Calculated properties

crystal	symmetry	case	functional	remark	result
amorphous Al2O3 between TiN(001) electrodes with 5.2 more O per nm²	-	O atom (bonded to 2 Al at 1.83 to 1.91 Å and 1 Y at 2.26 Å; bonded to the added Y; 4.2 Å into the amorphous Al2O3 from the electrode's outer plane) at Y on Al's site (3.6 Å into the amorphous Al2O3 from the electrode's outer plane) in a stack	LAK ΔSCF on r2SCAN geometries	atoms' shifts narrowly missed their lab check; one small model of the interface; the stack has a lower, rebuilt form; includes a wider rearrangement of the stack; atoms move off their sites	core-level O 1s binding-energy shift (relative to the same atom without the defect) -0.11 eV
melt-quenched amorphous InGaZnO4 (quench rate 3 K/ps)	-	Ga atom (neighbours O at 1.81, 1.82 and 1.86 Å; H at 1.61 Å; nearest metal Zn at 2.98 Å; 1.61 Å from the defect) at an O vacancy holding one H (charge +1; as H on metal; the missing O was bonded to 2 Ga and 1 Zn; nearest metals Ga at 1.7 Å, Zn at 1.8 Å, Ga at 2.1 Å, Zn at 3.6 Å and In at 3.6 Å)	HSE06 on r2SCAN geometries	such values missed their lab check; a learned potential made the glass; includes a lasting rearrangement of the glass	quadrupole coupling C_Q of ⁷¹Ga -10.7 MHz; field-gradient asymmetry η 0.69
gaseous SiH3(OH)	-	name: silanol	ωB97M-V without VV10//ωB97X-D3(BJ)	not checked against measurements	mean static electronic polarizability 4.88 Å³
second transition state in the aqueous oxidation of the Si-Si bond of SiH(GeH3)(SiH3)-SiH3 (a cluster model of SiGe) by H2O2	-	3 further explicit waters, etchant at 1 mol/L, multistep oxidation; at this point: Si-O forms, Si-Si breaks, O-O breaks and H transfer	ωB97M-V/SMD//B3LYP-D4	-	Si-Si Wiberg bond order (bond to the leaving group) 0.74; intrinsic atomic orbital charge on the central Si 0.04 e; intrinsic atomic orbital charge on the leaving Si 0.64 e; Si-O Wiberg bond order (forming bond) 0.15
bare Al(111) slab	-	surface Al atom (bonded to 6 Al, and to N of the adsorbate; 0.6 Å above the adsorbate-free surface's top heavy atom) beside the adsorbed product of the step SiMe3(NMe2) → SiMe3* + NMe2*, surface coverage 0.91 nm⁻²	RPBE ΔSCF on r2SCAN+rVV10 geometries	its lab check passed, but had no case like this; the product may have lower forms	core-level Al 2p3/2 binding energy (from the Fermi level, calibrated to one measured line) 72.78 eV; core-level Al 2p3/2 binding-energy shift (relative to the substrate's own line) 0.14 eV
binding of SO3²⁻ to [Co(H2O)6]²⁺ yielding [Co(SO3)(H2O)5] + H2O in aqueous solution	-	ligand, in any protonation state: sulfite	ωB97M-V/SMD//B3LYP-D4 with 12 explicit outer waters	this method missed its lab check; the method's mean absolute error on like measurements is 1.8 log units	log10 of the binding constant at 25 °C 5.6; standard Gibbs energy of reaction at 25 °C -31.8 kJ/mol
the reaction (EtCp)* + O* → cyclo[C(CHCH3)CHCHCHCH]* + OH* on Rh(111)	-	-	harmonic transition-state theory on optB88-vdW//rev-vdW-DF2	the same calculation in rev-vdW-DF2 missed its lab check on barriers; the barrier may be too low, as DFT didn't follow the whole path	log10 of the forward rate constant in s⁻¹ (200 °C, per site at unit coverages) 2.7; log10 of the forward rate constant in s⁻¹ (300 °C, per site at unit coverages) 4.5; log10 of the forward rate constant in s⁻¹ (400 °C, per site at unit coverages) 5.8; log10 of the backward rate constant in s⁻¹ (300 °C, per site at unit coverages) 3.1
TaI5/AlH3(N(CH3)3) thermal ALD process for Al3Ta on Al-terminated Al3Ta(110)	-	doses: 10 Pa for 2 s then 100 Pa for 10 s, with 5 s purges	a mean-field microkinetic model on r2SCAN+rVV10//rev-vdW-DF2 (worse than guessing on published processes)	this model missed its lab check; growth from the precursor alone may be false; some by-products' volatility is assumed; saturation is unsure, as dense layers rebuild the surface; the cycles deposit an excess of the co-reactant's metal; the amount may depend on the film's assumed reach; the co-reactant alone keeps depositing its own metal	net Al growth per cycle (300 °C) 11000 atoms/nm²; net Ta growth per cycle (300 °C) 0.0060 atoms/nm²
alpha-Al2O3	-	point defect Vac_{O}, spin state with total moment 0 μB for defect charge +2 and 1 μB for defect charge +1	r2SCAN meta-GGA	-	mass-weighted displacement ΔQ between the charge states (+2/+1) 1.80 amu^½ Å; largest displacement of an atom between the charge states (+2/+1) 0.18 Å
TaSi2	#180	platinum impurity atoms dissolved, chemical potentials bounded by the elemental phases or spontaneous vacancy formation, competing compounds not considered	RPBE on r2SCAN geometries	the same calculation in r2SCAN missed its lab check	equilibrium activation energy of diffusion by Si vacancies, from its most stable site (Ta-rich) 2.00 eV; equilibrium activation energy of diffusion by Si vacancies, from its most stable site (Si-rich) 2.67 eV
GaP	-	point defect Mg_{Ga}, q = -1, without phonon-carrier scattering	r2SCAN + T-matrix and Boltzmann transport	this method missed its lab check on dopants that give free carriers; the defect's scattering is probably a little low	threshold defect concentration (lowering the lattice thermal conductivity at 300 K by 10%) 1.1e+19 cm⁻³; threshold defect concentration (lowering the lattice thermal conductivity at 300 K by 50%) 1.5e+20 cm⁻³
gaseous AgH	-	-	PBE0-D3(BJ)	-	dipole moment 2.90 D; HOMO energy -6.82 eV; computed HOMO-LUMO gap 4.75 eV; zero-point energy 10.5 kJ/mol; standard entropy at 298 K 205 J/(mol K); harmonic wavenumber of the strongest infrared band 1761 cm-1
bare β-Si3N4(0001)	-	surface Si atom (bonded to 3 N, and to Cl of the adsorbate; 0.2 Å below the adsorbate-free surface's top heavy atom) beside reacted HCl (split into Cl (on Si) and H (on N)), coverage 0.67 per nm²	r2SCAN ΔSCF on r2SCAN+rVV10 geometries	its lab check passed, but had no case like this; the surface is metastable, as it has a lower form; other products may be lower	core-level Si 2p3/2 binding energy (from the vacuum level of the adsorbate-free surface, calibrated to one measured line) 107.69 eV; core-level Si 2p3/2 binding-energy shift (relative to the substrate's own line) 0.88 eV; initial-state part of the Si 2p3/2 shift (relative to the substrate's own line) 0.74 eV; final-state (screening) part of the Si 2p3/2 shift (relative to the substrate's own line) 0.14 eV
a free-standing (0001) film of 4 cation layers cut from hexagonal (P-3m1) La2O3	-	indexed on a 3.9 × 3.9 × 6.1 Å cell, 2×2 cell, with 7 H2O taken up on each face per 53 Å² cell	one-shot HSE06 on r2SCAN+rVV10 orbitals and geometries	the same calculation in r2SCAN+rVV10 missed its lab check; the film left that phase as it relaxed, and what it became depends on the search; the phase may yet survive in DFT	energy change from the bare film (per H2O taken up, negative if favorable) -0.921 eV
polar orthorhombic Hf0.5Zr0.5O2 (space group Pca2_1) with 6.25% of the cations replaced by Al and 6.25% by Ta	-	cell relaxed to zero stress, single Hf14Zr14Al2Ta2O64 SQS, all units switched together through Pbcm, oxygen penetrating the cation planes	HSE06 on r2SCAN+rVV10 geometries	not checked against measurements	switching barrier 174.9 meV per formula unit
T-phase (P42/nmc) Hf0.5Zr0.5O2 (001) film with 12 layers of metal ions and vacuum on both sides	-	indices in the a, b, c = 3.6, 3.6, 5.2 Å setting, Hf/Zr alternating plane by plane, adsorbate-free	r2SCAN+rVV10	not checked against measurements	surface stress along the cell's 5.06 Å edge (positive if tensile) 2.02 N/m; surface stress perpendicular to the cell's 5.06 Å edge (positive if tensile) 2.11 N/m; magnitude of the shear surface stress along the cell's 5.06 Å edge 6.04 N/m
hydrogenated amorphous silicon carbonitride (SiCN:H) with 39% H (modelled as Si36N22C28H54)	-	reaction Si-C + HCl → Si-Cl + H-C of one molecule with one Si-C bond, at one 1.85 Å bond picked as typical, with the attacked Si bonded to 1 H, 1 N and 2 C, and the leaving C to 1 H and 3 Si at angles of 106°, 110° and 116° to the bond	transition-state theory on r2SCAN+rVV10	not checked against measurements; the glass is a bond-switching model; the highest of 2 saddles; rough, as the saddle's unstable mode wasn't resolved; no tunnelling or back reaction	log10 of the prefactor in s⁻¹ (including the zero-point term, 900 °C) 12.0
NbAs	#109	free-standing (001) nanofilm (thickness 1.77 nm), thickness: 12 atomic layers, termination: asymmetric (Nb on top), top-side adsorbate: ordered H at 8.3 atoms/nm², temperature: 300 K, transport axis: in-plane <100> with the higher conductance	r2SCAN meta-GGA	not checked against measurements; magnetic here, unlike the bulk, perhaps spuriously; functionals differ widely on its moments	ballistic conductance per width 5.82 G₀/nm; ballistic conductance per cross-sectional area 0.255 ×10¹⁵ S/m²; ratio to the bulk's ballistic conductance per area 5.06; ratio to the bulk's conductivity (at the same constant relaxation time) 4.10; share of the ballistic conductance in the majority spin channel 45 %; ratio to the clean film's ballistic conductance (along the same crystal direction) 1.14
gas-phase reaction BMe2(OAc) → BMe2 + OAc	-	-	ωB97M(2)//PBE0-D3(BJ)	not checked against measurements	bond dissociation enthalpy at 298 K 564.3 kJ/mol
the aqueous cleavage of the In-O bond of InF2(H2O)-OIn(OH)2(H2O) (a cluster model of In2O3) by acid hydrolysis with H3O⁺	-	3 further explicit waters, etchant at 1 mol/L, hydrolysis	r2SCAN-D4/SMD//B3LYP-D4	this method missed its lab check; includes the metal's uptake of water; the metal may hold too few waters; forms with a further bridge, which can be much lower, were left out	Gibbs energy of the reactant complex relative to the separated reactants (25 °C) -102.1 kJ/mol; Gibbs energy of the transition state relative to the separated reactants (In-O breaks, 25 °C) -54.1 kJ/mol; Gibbs energy of the product complex relative to the separated reactants (25 °C) -64.2 kJ/mol
Si0.5Ge0.5(100)-(2×1), with one H on each dimer atom	-	etch step (*Ge)(*GeH)(*Si)SiF + HF(g) → (*GeH)(*Si)SiF2 + *GeH (HF breaking the Si-Ge back bond), at the Si that starts bonded to F at 1.61, Si at 2.36, Ge at 2.39 and Ge at 2.46 Å, whose 2.39 Å bond breaks, 1.22 nm² cell	r2SCAN+rVV10	its k-points omit Γ, so the gap may be too wide; one random arrangement of the alloy	highest occupied level of the slab (before the step, relative to vacuum) -5.23 eV; lowest unoccupied level of the slab (before the step, relative to vacuum) -3.60 eV
polar orthorhombic (Pca21) Hf0.5Zr0.5O2 with Ga on 6.25% of the cation sites and compensating vacancies on 1.56% of the O sites	-	clamped to the polar phase's (111) plane at +1% biaxial strain, in its own lowest orientation, one quasi-random Hf15Zr15Ga2O63 cell	HSE06 on r2SCAN+rVV10 geometries	not checked against measurements	energy relative to the polar Pca21 film 0.0 meV per formula unit
V_O in a-In-Ga-O (In:Ga = 1:1)	-	E_F at the CBM, referenced to ½O2	HSE06 hybrid DFT	a learned potential made the glass; not checked against measurements	standard deviation over samples of the lowest formation energy plus long-range migration barrier (charge +2) 0.23 eV
bixbyite In2O3	-	point defect Cu_{i}, at the chemical-potential limit giving the lowest formation energy, Δμ(Cu) = 0 eV (elemental reference)	r2SCAN with HSE06 band edges	a lower state may be missing; not checked against measurements	formation energy with Fermi level at valence band top (charge +2) -1.59 eV; formation energy with Fermi level at valence band top (charge +1) -0.16 eV; formation energy with Fermi level in mid gap 1.02 eV
In–O bond-breaking reaction of In(OH)2(H2O)-OIn(OH)2(H2O) (In2O3 cluster model) in water with NH2OH as the O-nucleophile	-	3 additional explicit water molecules, 1 M etchant, alternative to the lowest pathway found, incoming group binds to the metal first	ωB97M-V/SMD//B3LYP-D4	this method missed its lab check; the metal has fewer neighbors than in many solids, so may react far more easily than its film; the metal may hold too few waters; ωB97M-V's barriers on metals are below measured ones; forms with a further bridge, which can be much lower, were left out	Gibbs energy barrier at 25 °C (largest rise from the reactants or any minimum reached first) 52.6 kJ/mol
otherwise Cl-covered Si(001)-2×1	-	reaction Ge2H6(g) → Ge2H5* + H* (dissociative adsorption) at the two atoms of one dimer (bare Si and bare Si), 2.36 nm² cell	transition-state theory on HSE06-D3(BJ)//r2SCAN+rVV10	r2SCAN+rVV10 missed its lab check on barriers	log10 of the rate of crossing the barrier in s⁻¹ (from the gas at 1 Torr, per free site, 1000 °C) 4.3; log10 of the rate constant of crossing the barrier in s⁻¹ (from the adsorbed state, 400 °C) 10.8; log10 of the rate constant of crossing the barrier in s⁻¹ (from the adsorbed state, 600 °C) 11.3; log10 of the rate constant of crossing the barrier in s⁻¹ (from the adsorbed state, 800 °C) 11.6; log10 of the rate constant of crossing the barrier in s⁻¹ (from the adsorbed state, 1000 °C) 11.8
the gas-phase dissociative electron attachment e⁻ + BuPO3H2 → CH3CH2CH2CH2P(O)OH + OH⁻	-	parent molecule: butylphosphonic acid	B2GP-PLYP-D3(BJ)//ωB97X-D3(BJ)	not checked against measurements	thermochemical threshold energy at 0 K 3.30 eV
4H-SiC	P63mc	Be on Si's site next to interstitial H, 4H polytype, charge -1, nearly C3v symmetry	HSE06 at r2SCAN's lattice	-	bond length H-C (at the defect) 1.075 Å; bond length Be-H (at the defect) 1.567 Å
Si-Si bond breaking in SiH2(OH)-Si(GeH3)3 (cluster model of SiGe, etchant: HF, solvent: water)	-	with 3 extra explicit water molecules and 1 M etchant, via an associative route	r2SCAN-D4/SMD//B3LYP-D4	this method missed its lab check	Gibbs energy barrier at 25 °C (largest rise from the reactants or any minimum reached first) 65.2 kJ/mol; log10 of the Eyring rate per bond in s⁻¹ (25 °C, 1 mol/L of etchant) 1.4
diamond-cubic Ge	Fd-3m	Nb on Ge's site	r2SCAN with HSE06 band edges	an unsure finite-size correction; a charge may not be stable; this method missed its lab check on levels	zero phonon line (hole capture at charge -1) 0.50 eV
B adatom on the Al-terminated (100) surface of RuAl	-	-	rev-vdW-DF2	-	shortest bond from adsorbate B to surface Al 2.16 Å; shortest bond from adsorbate B to surface Ru 2.34 Å
[Ta(NH2O)(OH)4(H2O)] dissolved in water	-	distorted pentagonal bipyramidal, singlet, ligand bound by 1 O on N and 1 amine N; ligand, in any protonation state: hydroxylamine	B3LYP-D4/C-PCM with no outer waters	-	O-H bond length of the most positive H 0.972 Å; zero-point energy 283.6 kJ/mol; coordination number of Ta 7